Simulation summary

gas-phase dissociative ionization e⁻ + tBu-amd → CH3C(N)NC(CH3)3⁺ (rearranged) + tBu + 2 e⁻, parent molecule: the neutral radical of the N,N'-di-tert-butylacetamidinato ligand
functional: r²SCAN-D4//ωB97X-D3(BJ)
remark: not checked against measurements
thermochemical reaction threshold ΔE(0 K): 8.33 eV

TeI⁺ formation from gas-phase TeI2 (e⁻ + TeI2 → TeI⁺ + I + 2e⁻)
functional: CCSD(T)//ωB97X-D3(BJ)
remark: not checked against measurements
thermochemical reaction threshold ΔE(0 K): 9.84 eV

gas-phase dissociative ionization e⁻ + MgH(vinyl) → Mg(vinyl) + H⁺ + 2 e⁻
functional: PBE0-D3(BJ)//ωB97X-D3(BJ)
remark: not checked against measurements
thermochemical reaction threshold ΔE(0 K): 16.41 eV

gas-phase dissociative ionization e⁻ + Mo(EtCp) → Mo⁺ + EtCp + 2 e⁻
functional: PBE0-D3(BJ)//ωB97X-D3(BJ)
remark: not checked against measurements
thermochemical reaction threshold ΔE(0 K): 9.30 eV

the gas-phase dissociative electron attachment e⁻ + BMe(OMe)2 → B(OMe)2⁻ + CH3
functional: r²SCAN-D4//ωB97X-D3(BJ)
remark: not checked against measurements
thermochemical reaction threshold ΔE(0 K): 3.90 eV

dipolar dissociation (DD) channel e⁻ + SO2(OH) → [OH]⁻ + [SO2]⁺ + e⁻ (gas phase)
functional: r²SCAN-D4//ωB97X-D3(BJ)
remark: not checked against measurements
thermochemical reaction threshold ΔE(0 K): 11.82 eV

gas-phase reaction e + TiF3(NH2) → NH2⁺ + TiF3 + 2e
functional: ωB97M-V//ωB97X-D3(BJ)
remark: not checked against measurements
thermochemical reaction threshold ΔE(0 K): 14.52 eV

gas-phase ion-pair formation e⁻ + YCp2 → YCp⁺ + Cp⁻ + e⁻
functional: B2GP-PLYP-D3(BJ)//ωB97X-D3(BJ)
remark: not checked against measurements
thermochemical reaction threshold ΔE(0 K): 7.92 eV

electron-induced dipolar dissociation of gaseous WFCl3 into Cl⁻ and WFCl2⁺
functional: ωB97M-V//ωB97X-D3(BJ)
remark: not checked against measurements; a ground state's spin is unsure
thermochemical reaction threshold ΔE(0 K): 8.54 eV

gas-phase dissociative ionization e⁻ + HNEt2 → CH3CHNHCH2CH3⁺ + H + 2 e⁻, parent molecule: diethylamine
functional: ωB97M-V//ωB97X-D3(BJ)
thermochemical reaction threshold ΔE(0 K): 9.02 eV

electron-induced dipolar dissociation of gaseous RuF3Cl into F⁻ and RuF2Cl⁺
functional: r²SCAN-D4//ωB97X-D3(BJ)
remark: not checked against measurements; a ground state's spin is unsure
thermochemical reaction threshold ΔE(0 K): 10.25 eV

the gas-phase ion-pair formation e⁻ + ZrF(NH2) → ZrF⁺ + NH2⁻ + e⁻
functional: PBE0-D3(BJ)//ωB97X-D3(BJ)
remark: not checked against measurements; a ground state's spin is unsure
thermochemical reaction threshold ΔE(0 K): 10.46 eV

gas-phase dissociative electron attachment e⁻ + MoO2Cl2(NHMe2) → MoO2Cl(NHMe2) + Cl⁻
functional: PBE0-D3(BJ)//ωB97X-D3(BJ)
remark: not checked against measurements
thermochemical reaction threshold ΔE(0 K): -0.18 eV

electron-induced dipolar dissociation of gaseous VO2 into O⁻ and VO⁺
functional: CCSD(T)//ωB97X-D3(BJ)
remark: not checked against measurements; some of this molecule's thresholds have a large triples correction
thermochemical reaction threshold ΔE(0 K): 11.61 eV

the gas-phase dissociative ionization e⁻ + Ta(O)H → TaH⁺ + O + 2 e⁻
functional: r²SCAN-D4//ωB97X-D3(BJ)
remark: not checked against measurements; a ground state's spin is unsure
thermochemical reaction threshold ΔE(0 K): 15.50 eV

the gas-phase dissociative electron attachment e⁻ + SeOCl2 → SeCl2⁻ + O
functional: r²SCAN-D4//ωB97X-D3(BJ)
remark: not checked against measurements
thermochemical reaction threshold ΔE(0 K): 1.38 eV